{"compound": "Sr4Hf3O10 (strontium hafnium oxide)", "space_group": "I4/mmm", "method": "an optimally tuned hybrid (PBE-based)", "short-range HFX fraction αSR (tuned) [%]": 27.1, "⟨r²⟩ − ⟨r⟩² of the Wannier function used for tuning [Å²]": 1.32}
{"compound": "Cs2TlAgF6 (cesium thallium silver fluoride)", "space_group": "Fm-3m", "method": "an optimally tuned hybrid (PBE-based)", "short-range HFX fraction αSR (tuned) [%]": 39.9, "⟨r²⟩ − ⟨r⟩² of the Wannier function used for tuning [Å²]": 5.81}
{"compound": "monoclinic As2Se3", "space_group": "P2_1/c", "method": "an optimally tuned hybrid (PBE-based)", "short-range HFX fraction αSR (tuned) [%]": 25.2, "⟨r²⟩ − ⟨r⟩² of the Wannier function used for tuning [Å²]": 2.94}
{"compound": "CdBeS2 (cadmium beryllium sulfide)", "space_group": "I-42d", "method": "an optimally tuned hybrid (PBE-based)", "short-range HFX fraction αSR (tuned) [%]": 31.2, "⟨r²⟩ − ⟨r⟩² of the Wannier function used for tuning [Å²]": 2.57}